First-principles data

- NbCo5 [F-43m, cubic], at 6 GPa: r2SCAN (remark: without LO-TO splitting) ω_max(Γ) 398 cm⁻¹
- β-HfMo2O8 [C2/c, monoclinic], +2% biaxial strain in the (001) plane, other dimensions held: r2SCAN (remark: without LO-TO splitting) ω_max(Γ) 1024 cm⁻¹
- ordered In0.8Al0.2P0.8As0.2 [Imm2, orthorhombic]: SevenNet-l3i5 (machine-learned potential) (remark: without LO-TO splitting) ω_max(Γ) 379 cm⁻¹
- MgSiPBi [I212121]: HSE06 (remark: without LO-TO splitting) ω_max(Γ) 434 cm⁻¹
- Li2CdI4 [I-42m, tetragonal]: PET-OMat-S (machine-learned potential) (remark: without LO-TO splitting) ω_max(Γ) 267 cm⁻¹
- SnGeSe4 [C2/m], +0.75% biaxial strain in the (100) plane: r²SCAN+D3(BJ) (remark: without LO-TO splitting) ω_max(Γ) 269 cm⁻¹
- VRe2 [I4/mmm, tetragonal]: PBEsol (remark: without LO-TO splitting) ω_max(Γ) 279 cm⁻¹
- Heusler MnCo2Si [Fm-3m, cubic]: HSE06 (remark: without LO-TO splitting) ω_max(Γ) 316 cm⁻¹